DFT (r2SCAN) gives the complex formed by Ge on the Si site and the N vacancy in β-trisilicon tetranitride (charge +1, on the N site with 3 Si at 1.73 to 1.74 Å) (remark: such values missed their lab check) an initial-state N 1s binding-energy shift from the perfect crystal (mean over 2 atoms 2.3 Å from the defect's centre, the lower in value of 2 sorts there) of 0.27 eV, an initial-state N 1s binding-energy shift from the perfect crystal (one atom 2.3 Å from the defect's centre, the higher in value of 2 sorts there) of 0.45 eV, an initial-state N 1s binding-energy shift from the perfect crystal (mean over 2 atoms 2.9 Å from the defect's centre) of 0.56 eV, an initial-state N 1s binding-energy shift from the perfect crystal (one atom 3.0 Å from the defect's centre, the lower in value of 2 sorts there) of 0.52 eV, an initial-state N 1s binding-energy shift from the perfect crystal (one atom 3.0 Å from the defect's centre, the higher in value of 2 sorts there) of 0.77 eV and an initial-state N 1s binding-energy shift from the perfect crystal (one atom 3.3 Å from the defect's centre) of 0.91 eV.